Simulation summary

Task: estimate the HSE06 result for K4Pd(PO4)2 in C2/m.
Answer: calculated band-gap energy 4.0 eV

Q: What does r2SCAN give for ZnCuRhSc in F-43m, #216?
A: The Re ε<sub>r</sub> at 633 nm wavelength is -2.5 and the ε″(633 nm) is 10.

Task: estimate the r2SCAN result for ordered Ga<sub>0.875</sub>Al<sub>0.125</sub>As in F-43m, #216.
Answer: incompressibility 73 GPa

Q: What does r2SCAN+rVV10 give for Tl9InTe6 in I4/m?
A: The 5s-projected electron count per Te site in the occupied bands is 1.7, the occupied Te 5s band centre relative to E<sub>F</sub> is -10.77 eV, the 5p-projected electron count per Te site in the occupied bands is 4.3 and the occupied Te 5p band centre relative to E<sub>F</sub> is -2.12 eV.

Q: What does r2SCAN+rVV10 give for AgInCl5 (silver indium chloride) in C2/c, no. 15?
A: The electron effective mass m* is 14.00 m_0.

Q: What does r2SCAN+rVV10 shifted to the HSE06 gap give for ZnTlCsCl<sub>4</sub> in P2<sub>1</sub>/m, #11?
A: The n<sub>b</sub>(589 nm) is 1.83, the refractive index at 10° from [001] at a wavelength of 589 nm is 1.86 and the refractive index n at 26° from [100] (λ = 589 nm) is 1.87.

Q: What does r2SCAN give for MgIn2O4 in P4122?
A: The electron effective mass in the ab plane is 0.26 m_0 and the electron mass parallel to the c-axis is 0.26 m_0.

Q: What does r2SCAN give for Al<sub>3</sub>LaCaO<sub>7</sub> in Cmm2, #35?
A: The C44 is 47.2 GPa, the C55 is 45.2 GPa and the C66 is 59.1 GPa.

Task: estimate the r2SCAN result for GeTa<sub>2</sub>O<sub>6</sub> in Cc, #9.
Answer: avg. Bader charge (Ge) 1.43 e, avg. Bader charge (Ta) 3.04 e and avg. Bader charge (O) -1.25 e

Q: What does r2SCAN+rVV10 give for GeNTe in C2/m, #12?
A: The density-of-states mass m<sub>d</sub>* for holes is 0.56 m_0, the N<sub>v</sub> at 300 K is 1.1e+19 cm^-3 and the energy separation between the two highest valence bands is 1.15 eV.

Q: What does r2SCAN give for RuPtO<sub>4</sub> in P2<sub>1</sub>/c, #14?
A: The electric field gradient (EFG) V<sub>zz</sub> at ruthenium nuclei is 12.4 ×10²¹ V/m², the quadrupole asymmetry parameter for ruthenium is 0.58, the abs(C<sub>Q</sub>) for Ru is 138 MHz and the frequency of the uppermost Ru NQR line is 39.2 MHz.

Q: What does r2SCAN give for Pt<sub>3</sub>LaGe in I4mm, #107?
A: The shear modulus of elasticity is 52.5 GPa, the Young's modulus E is 142 GPa, the Poisson ratio is 0.35, the mass per unit volume is 13.8 g/cm³, the incompressibility K is 156 GPa and the elastic anisotropy index Aᵁ is 0.07.